Relaxed structures from a DFT study of an adlayer of dmap on Al-terminated Ni2Al3(10-11)

They can include metastable forms and reference structures, such as a clean host or a free molecule. Learned potentials proposed many of the starting structures, and made any amorphous part.

A slab (Al96C15H36N3Ni48O3), relaxed in rev-vdW-DF2 with the first 80 atoms held:
201
Lattice="14.4624 0 0 -5.5086 13.3723 0 0 0 30" pbc="T T F"
Al 3.022 0.398 6
Al 11.372 2.069 6
Al 5.26 3.741 6
Al -0.852 5.412 6
Al 7.498 7.084 6
Al 1.386 8.755 6
Al 9.737 10.427 6
Al 3.625 12.099 6
Al 5.679 1.039 6.107
Al 8.526 1.554 6.054
Al -0.432 2.711 6.107
Al 2.414 3.226 6.054
Al 7.918 4.382 6.107
Al 10.764 4.897 6.054
Al 1.806 6.054 6.107
Al 4.652 6.569 6.054
Al 10.156 7.725 6.107
Al -1.46 8.24 6.054
Al 4.044 9.397 6.107
Al 6.891 9.912 6.054
Al -2.068 11.068 6.107
Al 0.779 11.583 6.054
Al 6.283 12.74 6.107
Al -5.333 13.255 6.054
Ni 1.365 1.507 7.418
Ni 9.716 3.178 7.418
Ni 3.604 4.85 7.418
Ni -2.508 6.521 7.418
Ni 5.842 8.193 7.418
Ni -0.27 9.864 7.418
Ni 8.081 11.536 7.418
Ni 1.969 13.207 7.418
Ni 10.133 0.478 7.528
Ni 4.022 2.149 7.528
Ni 12.372 3.821 7.528
Ni 6.26 5.492 7.528
Ni 0.148 7.164 7.528
Ni 8.498 8.835 7.528
Ni 2.386 10.507 7.528
Ni -3.725 12.178 7.528
Al 5.819 0.945 8.839
Al -0.292 2.617 8.839
Al 8.058 4.288 8.839
Al 1.946 5.96 8.839
Al 10.296 7.631 8.839
Al 4.184 9.303 8.839
Al -1.928 10.974 8.839
Al 6.423 12.646 8.839
Al 2.973 0.43 8.892
Al 8.477 1.587 8.946
Al 11.324 2.102 8.892
Al 2.365 3.258 8.946
Al 5.212 3.773 8.892
Al 10.716 4.929 8.946
Al -0.9 5.445 8.892
Al 4.604 6.601 8.946
Al 7.45 7.116 8.892
Al -1.508 8.273 8.946
Al 1.338 8.788 8.892
Al 6.843 9.944 8.946
Al 9.689 10.459 8.892
Al 0.73 11.616 8.946
Al 3.577 12.131 8.892
Al -5.381 13.287 8.946
Ni 10.275 0.383 10.257
Ni 4.163 2.054 10.257
Ni 12.514 3.726 10.257
Ni 6.402 5.397 10.257
Ni 0.29 7.069 10.257
Ni 8.64 8.74 10.257
Ni 2.529 10.412 10.257
Ni -3.583 12.083 10.257
Ni 12.932 1.025 10.366
Ni 6.82 2.696 10.366
Ni 0.708 4.368 10.366
Ni 9.058 6.04 10.366
Ni 2.946 7.711 10.366
Ni -3.166 9.383 10.366
Ni 5.185 11.054 10.366
Ni -0.927 12.726 10.366
Al 8.593 1.521 11.635
Al 2.476 3.193 11.643
Al -1.411 8.195 11.637
Al 6.941 9.874 11.638
Al 2.947 0.48 11.734
Al 5.825 0.966 11.706
Al 11.262 2.122 11.703
Al 10.859 4.839 11.669
Al 4.735 6.494 11.675
Al 7.402 7.172 11.695
Al 10.275 7.667 11.741
Al 1.278 8.805 11.729
Al 9.617 10.49 11.74
Al 0.861 11.52 11.668
Al 6.376 12.647 11.747
Al -5.237 13.199 11.677
Al -0.347 2.68 11.784
Al 5.162 3.779 11.805
Al 7.99 4.324 11.755
Al -0.945 5.488 11.77
Al 1.899 5.956 11.762
Al 4.122 9.365 11.776
Al -2.011 11.003 11.777
Al 3.526 12.179 11.752
Ni 13.085 0.906 13.128
Ni 9.222 5.942 13.117
Ni 3.094 7.598 13.134
Ni -0.768 12.629 13.143
Ni 1.304 1.542 13.189
Ni 9.65 3.237 13.155
Ni 5.757 8.232 13.155
Ni -0.342 9.914 13.214
Ni 7.058 2.588 13.318
Ni -2.629 6.55 13.338
Ni -2.958 9.219 13.324
Ni 7.985 11.629 13.328
Ni 1.869 13.264 13.301
Ni 0.93 4.205 13.396
Ni 3.53 4.941 13.355
Ni 5.404 10.896 13.38
Al 8.984 1.281 14.345
Al 11.479 2.214 14.332
Al 2.877 2.905 14.328
Al 7.408 6.931 14.318
Al -0.989 7.917 14.329
Al 7.323 9.583 14.325
Al 2.946 0.232 14.413
Al 5.487 1.178 14.417
Al -0.981 5.159 14.427
Al 1.497 8.898 14.377
Al 9.854 10.582 14.393
Al 3.524 11.894 14.41
Al 5.439 3.938 14.499
Al 0.869 11.499 14.532
Al 10.807 4.783 14.595
Al 1.703 6.17 14.598
Al 4.782 6.564 14.595
Al 10.009 7.762 14.577
Al -1.971 11.026 14.607
Al 6.176 12.863 14.582
Al -5.207 13.227 14.59
Al -0.338 2.518 14.687
Al 8.112 4.366 14.655
Al 4.138 9.225 14.679
O -0.052 1.087 16.024
O 9.518 4.63 16.008
O 4.455 7.786 16.025
H 3.654 4.861 16.917
N 1.942 6.13 16.92
H -2.56 6.394 16.901
N 10.123 7.559 16.907
H 6.576 10.723 16.938
H 8.127 11.587 16.892
N 6.392 12.816 16.902
H 2.087 4.032 16.958
H 0.035 5.208 17.02
H -2.323 8.154 17.001
H 10.356 9.666 17.032
H 4.505 11.85 17.004
H 11.971 1.536 17.086
H 8.191 6.745 17.058
H 2.036 8.221 17.119
H 8.671 9.076 17.14
H 9.959 0.254 17.162
H 0.027 6.986 17.183
C 2.643 4.9 17.342
C -2.95 7.318 17.348
C 7.117 11.601 17.323
C 14.006 0.878 17.375
C 9.524 5.074 17.363
C 4.067 7.545 17.375
C 9.708 8.877 17.443
C 5.013 12.724 17.439
C 12.499 0.665 17.517
C 0.563 6.068 17.458
C 9.186 6.559 17.503
C 2.561 7.342 17.535
H 4.606 6.639 17.714
H -5.422 13.36 17.746
H 7.498 4.415 17.777
H 10.537 4.882 17.766
H -0.555 2.987 17.867
H 3.991 9.641 17.929
H 1.046 2.232 18.123
H 8.752 3.18 18.053
H 5.593 8.872 18.124
C -0.038 2.079 18.219
C 8.518 4.249 18.161
C 4.511 8.72 18.242
H 2.693 4.838 18.447
H 7.172 11.54 18.428
H -2.896 7.26 18.453
H 9.785 8.877 18.548
H 5.043 12.622 18.541
H 12.274 0.634 18.602
H 0.591 5.963 18.561
H 9.118 6.775 18.589
H 2.35 7.304 18.623
H 8.541 4.51 19.23
H -0.278 1.927 19.282
H 4.295 8.54 19.306

A slab (Al96C15H36N3Ni48O3), relaxed in rev-vdW-DF2 with the first 80 atoms held:
201
Lattice="14.4624 0 0 -5.5086 13.3723 0 0 0 30" pbc="T T F"
Al 3.022 0.398 6
Al 11.372 2.069 6
Al 5.26 3.741 6
Al -0.852 5.412 6
Al 7.498 7.084 6
Al 1.386 8.755 6
Al 9.737 10.427 6
Al 3.625 12.099 6
Al 5.679 1.039 6.107
Al 8.526 1.554 6.054
Al -0.432 2.711 6.107
Al 2.414 3.226 6.054
Al 7.918 4.382 6.107
Al 10.764 4.897 6.054
Al 1.806 6.054 6.107
Al 4.652 6.569 6.054
Al 10.156 7.725 6.107
Al -1.46 8.24 6.054
Al 4.044 9.397 6.107
Al 6.891 9.912 6.054
Al -2.068 11.068 6.107
Al 0.779 11.583 6.054
Al 6.283 12.74 6.107
Al -5.333 13.255 6.054
Ni 1.365 1.507 7.418
Ni 9.716 3.178 7.418
Ni 3.604 4.85 7.418
Ni -2.508 6.521 7.418
Ni 5.842 8.193 7.418
Ni -0.27 9.864 7.418
Ni 8.081 11.536 7.418
Ni 1.969 13.207 7.418
Ni 10.133 0.478 7.528
Ni 4.022 2.149 7.528
Ni 12.372 3.821 7.528
Ni 6.26 5.492 7.528
Ni 0.148 7.164 7.528
Ni 8.498 8.835 7.528
Ni 2.386 10.507 7.528
Ni -3.725 12.178 7.528
Al 5.819 0.945 8.839
Al -0.292 2.617 8.839
Al 8.058 4.288 8.839
Al 1.946 5.96 8.839
Al 10.296 7.631 8.839
Al 4.184 9.303 8.839
Al -1.928 10.974 8.839
Al 6.423 12.646 8.839
Al 2.973 0.43 8.892
Al 8.477 1.587 8.946
Al 11.324 2.102 8.892
Al 2.365 3.258 8.946
Al 5.212 3.773 8.892
Al 10.716 4.929 8.946
Al -0.9 5.445 8.892
Al 4.604 6.601 8.946
Al 7.45 7.116 8.892
Al -1.508 8.273 8.946
Al 1.338 8.788 8.892
Al 6.843 9.944 8.946
Al 9.689 10.459 8.892
Al 0.73 11.616 8.946
Al 3.577 12.131 8.892
Al -5.381 13.287 8.946
Ni 10.275 0.383 10.257
Ni 4.163 2.054 10.257
Ni 12.514 3.726 10.257
Ni 6.402 5.397 10.257
Ni 0.29 7.069 10.257
Ni 8.64 8.74 10.257
Ni 2.529 10.412 10.257
Ni -3.583 12.083 10.257
Ni 12.932 1.025 10.366
Ni 6.82 2.696 10.366
Ni 0.708 4.368 10.366
Ni 9.058 6.04 10.366
Ni 2.946 7.711 10.366
Ni -3.166 9.383 10.366
Ni 5.185 11.054 10.366
Ni -0.927 12.726 10.366
Al 8.579 1.508 11.646
Al 2.46 3.173 11.644
Al -1.395 8.21 11.633
Al 6.954 9.876 11.63
Al 2.926 0.477 11.746
Al 11.254 2.13 11.696
Al 10.856 4.845 11.673
Al -0.947 5.504 11.747
Al 1.918 5.953 11.717
Al 4.737 6.509 11.668
Al 7.404 7.167 11.726
Al 10.28 7.674 11.747
Al 1.293 8.799 11.738
Al 9.633 10.478 11.724
Al 0.875 11.528 11.68
Al 6.376 12.664 11.735
Al -5.238 13.195 11.668
Al 5.8 0.983 11.76
Al -0.34 2.671 11.76
Al 5.152 3.795 11.764
Al 7.976 4.321 11.774
Al 4.147 9.355 11.75
Al -2.005 11.006 11.788
Al 3.538 12.166 11.795
Ni 13.088 0.93 13.103
Ni 9.217 5.951 13.134
Ni 3.101 7.606 13.144
Ni 9.643 3.244 13.159
Ni 5.76 8.249 13.23
Ni -0.31 9.913 13.184
Ni 8.02 11.585 13.183
Ni -0.766 12.627 13.154
Ni 1.243 1.522 13.295
Ni 0.904 4.19 13.326
Ni 3.514 4.912 13.297
Ni -2.635 6.569 13.325
Ni 5.422 10.938 13.317
Ni 7.034 2.562 13.369
Ni -2.919 9.232 13.366
Ni 1.864 13.258 13.355
Al 11.452 2.18 14.323
Al 2.881 2.88 14.333
Al -1.012 7.956 14.323
Al 7.357 9.632 14.34
Al 2.87 0.176 14.392
Al 8.934 1.341 14.369
Al 5.412 3.912 14.429
Al -0.97 5.237 14.393
Al 1.637 6.165 14.441
Al 7.41 6.947 14.373
Al 1.489 8.85 14.426
Al 9.921 10.61 14.366
Al 4.767 6.512 14.522
Al 3.627 12.027 14.501
Al 5.514 1.087 14.596
Al 10.835 4.772 14.586
Al 10.012 7.787 14.582
Al 4.075 9.378 14.551
Al 0.899 11.46 14.592
Al 6.337 12.826 14.592
Al -5.341 13.143 14.604
Al -0.397 2.619 14.665
Al 8.111 4.377 14.677
Al -1.829 11.019 14.702
O 9.569 4.64 16.022
O -0.377 11.31 16.027
O 7.763 13.021 15.975
N 5.678 0.89 16.923
H -2.508 6.492 16.873
N 10.141 7.607 16.891
H -2.321 8.254 16.945
H 1.989 13.152 16.912
H 1.326 1.027 16.984
H 7.676 1.544 16.965
N -0.297 2.409 16.974
H 5.832 3.002 17.038
H 10.298 9.721 16.988
H 3.783 -0.001 17.107
H 12.145 1.848 17.104
H 1.777 2.74 17.092
H 0.189 4.473 17.097
H 8.235 6.739 17.083
H 4.178 2.362 17.184
H -1.551 4.094 17.21
H 8.642 9.082 17.157
C 7.081 0.699 17.343
C -2.92 7.409 17.315
C 13.262 0.017 17.352
C 1.045 1.992 17.429
C 9.621 5.109 17.366
C 9.693 8.915 17.429
C -0.322 11.759 17.379
C 13.106 1.526 17.547
C 5.225 2.191 17.467
C -0.546 3.768 17.512
C 9.244 6.584 17.507
C -0.715 13.228 17.534
H 5.645 12.967 17.643
H 10.656 4.956 17.731
H 0.715 11.607 17.735
H 8.715 13.056 17.791
H 7.641 4.402 17.893
H -2.294 11.022 17.899
H 6.723 11.578 17.922
H 8.95 3.207 18.129
H -0.969 9.842 18.124
C 6.617 12.663 18.065
C 8.683 4.269 18.228
C -1.25 10.899 18.233
H 7.157 0.669 18.448
H -2.846 7.369 18.42
H 1.078 1.924 18.534
H 9.804 8.927 18.53
H 4.737 0.067 18.622
H 13.062 1.719 18.64
H 5.325 2.198 18.57
H -0.47 3.758 18.616
H 9.191 6.804 18.593
H 6.618 12.878 19.145
H 8.748 4.551 19.29
H -1.186 11.171 19.297

A slab (Al96C15H36N3Ni48O3), relaxed in rev-vdW-DF2 with the first 80 atoms held:
201
Lattice="14.4624 0 0 -5.5086 13.3723 0 0 0 30" pbc="T T F"
Al 3.022 0.398 6
Al 11.372 2.069 6
Al 5.26 3.741 6
Al -0.852 5.412 6
Al 7.498 7.084 6
Al 1.386 8.755 6
Al 9.737 10.427 6
Al 3.625 12.099 6
Al 5.679 1.039 6.107
Al 8.526 1.554 6.054
Al -0.432 2.711 6.107
Al 2.414 3.226 6.054
Al 7.918 4.382 6.107
Al 10.764 4.897 6.054
Al 1.806 6.054 6.107
Al 4.652 6.569 6.054
Al 10.156 7.725 6.107
Al -1.46 8.24 6.054
Al 4.044 9.397 6.107
Al 6.891 9.912 6.054
Al -2.068 11.068 6.107
Al 0.779 11.583 6.054
Al 6.283 12.74 6.107
Al -5.333 13.255 6.054
Ni 1.365 1.507 7.418
Ni 9.716 3.178 7.418
Ni 3.604 4.85 7.418
Ni -2.508 6.521 7.418
Ni 5.842 8.193 7.418
Ni -0.27 9.864 7.418
Ni 8.081 11.536 7.418
Ni 1.969 13.207 7.418
Ni 10.133 0.478 7.528
Ni 4.022 2.149 7.528
Ni 12.372 3.821 7.528
Ni 6.26 5.492 7.528
Ni 0.148 7.164 7.528
Ni 8.498 8.835 7.528
Ni 2.386 10.507 7.528
Ni -3.725 12.178 7.528
Al 5.819 0.945 8.839
Al -0.292 2.617 8.839
Al 8.058 4.288 8.839
Al 1.946 5.96 8.839
Al 10.296 7.631 8.839
Al 4.184 9.303 8.839
Al -1.928 10.974 8.839
Al 6.423 12.646 8.839
Al 2.973 0.43 8.892
Al 8.477 1.587 8.946
Al 11.324 2.102 8.892
Al 2.365 3.258 8.946
Al 5.212 3.773 8.892
Al 10.716 4.929 8.946
Al -0.9 5.445 8.892
Al 4.604 6.601 8.946
Al 7.45 7.116 8.892
Al -1.508 8.273 8.946
Al 1.338 8.788 8.892
Al 6.843 9.944 8.946
Al 9.689 10.459 8.892
Al 0.73 11.616 8.946
Al 3.577 12.131 8.892
Al -5.381 13.287 8.946
Ni 10.275 0.383 10.257
Ni 4.163 2.054 10.257
Ni 12.514 3.726 10.257
Ni 6.402 5.397 10.257
Ni 0.29 7.069 10.257
Ni 8.64 8.74 10.257
Ni 2.529 10.412 10.257
Ni -3.583 12.083 10.257
Ni 12.932 1.025 10.366
Ni 6.82 2.696 10.366
Ni 0.708 4.368 10.366
Ni 9.058 6.04 10.366
Ni 2.946 7.711 10.366
Ni -3.166 9.383 10.366
Ni 5.185 11.054 10.366
Ni -0.927 12.726 10.366
Al 8.601 1.517 11.631
Al 2.474 3.189 11.642
Al -1.4 8.195 11.644
Al 6.949 9.878 11.642
Al 0.85 11.517 11.644
Al 2.955 0.473 11.746
Al 5.82 0.961 11.698
Al 11.264 2.126 11.704
Al 10.857 4.842 11.666
Al 4.73 6.491 11.713
Al 7.386 7.179 11.701
Al 10.271 7.668 11.74
Al 4.155 9.325 11.727
Al 9.627 10.494 11.746
Al 3.516 12.166 11.734
Al 6.381 12.665 11.736
Al -5.231 13.203 11.675
Al -0.346 2.678 11.785
Al 5.152 3.779 11.776
Al 7.987 4.329 11.75
Al -0.95 5.49 11.762
Al 1.898 5.963 11.782
Al 1.303 8.808 11.764
Al -2.001 11.002 11.77
Ni 13.094 0.91 13.133
Ni 9.212 5.948 13.113
Ni 1.317 1.54 13.198
Ni 9.651 3.25 13.152
Ni 3.089 7.582 13.231
Ni -0.346 9.9 13.233
Ni -0.742 12.609 13.176
Ni 7.05 2.586 13.267
Ni -2.647 6.542 13.337
Ni 5.719 8.228 13.255
Ni -2.974 9.22 13.315
Ni 5.406 10.956 13.285
Ni 7.988 11.626 13.324
Ni 1.874 13.285 13.274
Ni 0.92 4.192 13.382
Ni 3.543 4.949 13.353
Al 11.477 2.218 14.333
Al 2.888 2.925 14.328
Al 7.372 6.901 14.311
Al 7.3 9.589 14.336
Al 2.977 0.257 14.431
Al 5.506 1.186 14.408
Al 8.927 1.363 14.366
Al 5.456 3.951 14.432
Al -1.001 5.139 14.408
Al -1.073 7.925 14.36
Al 9.83 10.553 14.404
Al 1.009 11.425 14.437
Al 3.613 12.085 14.389
Al 1.412 8.775 14.452
Al 3.988 9.454 14.462
Al 8.086 4.367 14.647
Al 10.782 4.787 14.609
Al 9.989 7.757 14.579
Al -1.997 11.039 14.576
Al 6.235 12.855 14.593
Al -5.18 13.212 14.585
Al -0.332 2.501 14.698
Al 1.72 6.071 14.66
Al 4.708 6.58 14.756
O -0.042 1.056 16.029
O 9.476 4.624 16.01
O 4.725 6.617 16.514
H 1.867 3.86 16.892
N 1.859 5.96 16.938
H 11.829 6.308 16.92
N 10.093 7.538 16.91
H 6.551 10.662 16.947
H 8.116 11.507 16.878
N 6.398 12.761 16.891
H 3.491 4.605 16.988
H -0.119 5.19 16.983
H 8.132 6.778 17.017
H 2.309 8.018 16.965
H -2.335 8.057 17.039
H 10.393 9.636 17.047
H 4.506 11.8 16.995
H 9.966 0.207 17.149
H 11.989 1.48 17.103
H 8.689 9.098 17.148
H 0.013 6.962 17.179
C 2.457 4.669 17.346
C 7.109 11.537 17.315
C 14.02 0.807 17.375
C 9.416 5.074 17.363
C 0.469 5.999 17.446
C 11.465 7.242 17.368
C 5.016 12.675 17.426
C 12.514 0.601 17.52
C 9.112 6.567 17.484
C 9.719 8.865 17.453
H 4.431 9.137 17.472
C 2.571 7.123 17.56
H 7.347 4.494 17.671
C 4.093 7.002 17.684
H -5.413 13.272 17.712
H 10.399 4.854 17.824
H -0.507 2.9 17.936
H 8.538 3.208 18.006
C 8.34 4.285 18.104
H 1.079 2.108 18.176
C 4.65 8.335 18.199
C -0.008 1.971 18.259
H 5.742 8.253 18.304
H 2.427 4.556 18.447
H 7.17 11.484 18.42
H 0.467 5.872 18.545
H 4.307 6.234 18.463
H 11.502 7.172 18.474
H 5.047 12.572 18.527
H 12.291 0.555 18.605
H 9.02 6.789 18.567
H 2.166 7.27 18.58
H 9.791 8.857 18.558
H 8.319 4.544 19.174
H 4.219 8.615 19.174
H -0.257 1.788 19.315

A slab (Al96C20H48N4Ni48O4), relaxed in rev-vdW-DF2 with the first 80 atoms held:
220
Lattice="14.4624 0 0 -5.5086 13.3723 0 0 0 30" pbc="T T F"
Al 3.022 0.398 6
Al 11.372 2.069 6
Al 5.26 3.741 6
Al -0.852 5.412 6
Al 7.498 7.084 6
Al 1.386 8.755 6
Al 9.737 10.427 6
Al 3.625 12.099 6
Al 5.679 1.039 6.107
Al 8.526 1.554 6.054
Al -0.432 2.711 6.107
Al 2.414 3.226 6.054
Al 7.918 4.382 6.107
Al 10.764 4.897 6.054
Al 1.806 6.054 6.107
Al 4.652 6.569 6.054
Al 10.156 7.725 6.107
Al -1.46 8.24 6.054
Al 4.044 9.397 6.107
Al 6.891 9.912 6.054
Al -2.068 11.068 6.107
Al 0.779 11.583 6.054
Al 6.283 12.74 6.107
Al -5.333 13.255 6.054
Ni 1.365 1.507 7.418
Ni 9.716 3.178 7.418
Ni 3.604 4.85 7.418
Ni -2.508 6.521 7.418
Ni 5.842 8.193 7.418
Ni -0.27 9.864 7.418
Ni 8.081 11.536 7.418
Ni 1.969 13.207 7.418
Ni 10.133 0.478 7.528
Ni 4.022 2.149 7.528
Ni 12.372 3.821 7.528
Ni 6.26 5.492 7.528
Ni 0.148 7.164 7.528
Ni 8.498 8.835 7.528
Ni 2.386 10.507 7.528
Ni -3.725 12.178 7.528
Al 5.819 0.945 8.839
Al -0.292 2.617 8.839
Al 8.058 4.288 8.839
Al 1.946 5.96 8.839
Al 10.296 7.631 8.839
Al 4.184 9.303 8.839
Al -1.928 10.974 8.839
Al 6.423 12.646 8.839
Al 2.973 0.43 8.892
Al 8.477 1.587 8.946
Al 11.324 2.102 8.892
Al 2.365 3.258 8.946
Al 5.212 3.773 8.892
Al 10.716 4.929 8.946
Al -0.9 5.445 8.892
Al 4.604 6.601 8.946
Al 7.45 7.116 8.892
Al -1.508 8.273 8.946
Al 1.338 8.788 8.892
Al 6.843 9.944 8.946
Al 9.689 10.459 8.892
Al 0.73 11.616 8.946
Al 3.577 12.131 8.892
Al -5.381 13.287 8.946
Ni 10.275 0.383 10.257
Ni 4.163 2.054 10.257
Ni 12.514 3.726 10.257
Ni 6.402 5.397 10.257
Ni 0.29 7.069 10.257
Ni 8.64 8.74 10.257
Ni 2.529 10.412 10.257
Ni -3.583 12.083 10.257
Ni 12.932 1.025 10.366
Ni 6.82 2.696 10.366
Ni 0.708 4.368 10.366
Ni 9.058 6.04 10.366
Ni 2.946 7.711 10.366
Ni -3.166 9.383 10.366
Ni 5.185 11.054 10.366
Ni -0.927 12.726 10.366
Al 8.578 1.518 11.639
Al 2.467 3.192 11.639
Al -1.408 8.204 11.639
Al 6.944 9.878 11.639
Al 2.933 0.485 11.704
Al 5.806 0.986 11.749
Al 11.257 2.118 11.705
Al 10.856 4.838 11.671
Al 1.903 5.956 11.749
Al 4.742 6.506 11.672
Al 7.41 7.172 11.705
Al 10.283 7.672 11.749
Al 1.272 8.804 11.704
Al 0.871 11.524 11.672
Al 6.38 12.642 11.749
Al -5.244 13.192 11.671
Al -0.352 2.683 11.777
Al 5.148 3.797 11.766
Al 7.974 4.318 11.777
Al -0.947 5.495 11.766
Al 4.125 9.369 11.777
Al 9.625 10.483 11.766
Al -2.011 11.004 11.777
Al 3.53 12.181 11.766
Ni 13.087 0.91 13.125
Ni 9.223 5.94 13.125
Ni 3.101 7.597 13.125
Ni -0.762 12.626 13.125
Ni 1.289 1.545 13.159
Ni 9.651 3.234 13.159
Ni 5.765 8.231 13.16
Ni -0.335 9.921 13.16
Ni 3.522 4.944 13.341
Ni -2.626 6.561 13.341
Ni 7.999 11.63 13.341
Ni 1.851 13.247 13.341
Ni 7.056 2.55 13.392
Ni 0.934 4.205 13.392
Ni -2.929 9.236 13.392
Ni 5.411 10.892 13.392
Al 2.927 0.231 14.333
Al 9.017 1.251 14.318
Al 11.491 2.221 14.334
Al 2.881 2.887 14.319
Al 7.403 6.916 14.334
Al -0.969 7.937 14.319
Al 1.505 8.908 14.333
Al 7.358 9.573 14.318
Al 5.432 3.943 14.422
Al -0.973 5.176 14.423
Al 9.908 10.628 14.423
Al 3.504 11.863 14.423
Al 5.516 1.094 14.571
Al 10.819 4.786 14.592
Al 1.693 6.184 14.571
Al 4.775 6.561 14.593
Al 9.992 7.78 14.571
Al 0.832 11.473 14.593
Al 6.17 12.87 14.571
Al -5.209 13.247 14.592
Al -0.33 2.531 14.676
Al 8.123 4.355 14.676
Al 4.147 9.218 14.676
Al -1.864 11.042 14.676
O -0.028 1.104 16.027
O 9.556 4.62 16.028
O 4.447 7.793 16.028
O -0.432 11.307 16.028
N 5.637 0.882 16.925
H 3.655 4.907 16.903
N 1.935 6.154 16.926
H -2.54 6.458 16.904
N 10.111 7.567 16.927
H 8.127 11.588 16.903
N 6.413 12.841 16.927
H 1.936 13.137 16.903
H 7.634 1.528 16.951
H 5.783 2.994 17.02
H 2.096 4.061 16.951
H 0.037 5.216 17.021
H -2.358 8.222 16.951
H 10.247 9.68 17.022
H 6.566 10.748 16.951
H 4.511 11.91 17.022
H 3.736 0.006 17.104
H 12.015 1.56 17.109
H 8.214 6.684 17.109
H 2.022 8.245 17.105
H 10.003 0.315 17.178
H 4.13 2.339 17.177
H 0.014 6.993 17.177
H 8.598 9.017 17.178
C 7.039 0.688 17.339
C 2.647 4.931 17.339
C -2.949 7.379 17.34
C 7.12 11.615 17.34
C 14.044 0.882 17.377
C 9.612 5.066 17.377
C 4.053 7.575 17.378
C -0.381 11.755 17.378
C 12.537 0.683 17.536
C 5.181 2.183 17.459
C 0.558 6.081 17.46
C 9.223 6.535 17.536
C 2.546 7.37 17.534
C 9.649 8.866 17.461
C 5.035 12.773 17.461
C -0.764 13.226 17.533
H 10.651 4.912 17.732
H 4.592 6.676 17.737
H 0.656 11.598 17.738
H -5.39 13.352 17.731
H -0.487 2.986 17.899
H 7.641 4.328 17.898
H 3.975 9.68 17.89
H -2.358 11.027 17.888
H 1.109 2.213 18.118
H 8.963 3.147 18.118
H 5.572 8.914 18.119
H -1.042 9.84 18.119
C 0.025 2.068 18.231
C 8.685 4.204 18.231
C 4.489 8.765 18.229
C -1.317 10.899 18.228
H 7.124 0.658 18.445
H 2.707 4.863 18.445
H -2.863 7.351 18.445
H 7.18 11.547 18.445
H 4.687 0.064 18.622
H 12.322 0.654 18.625
H 5.283 2.2 18.563
H 0.582 5.98 18.563
H 9.167 6.744 18.625
H 2.33 7.343 18.622
H 9.751 8.883 18.565
H 5.058 12.672 18.565
H -0.199 1.904 19.297
H 8.75 4.473 19.296
H 4.261 8.606 19.293
H -1.257 11.171 19.293
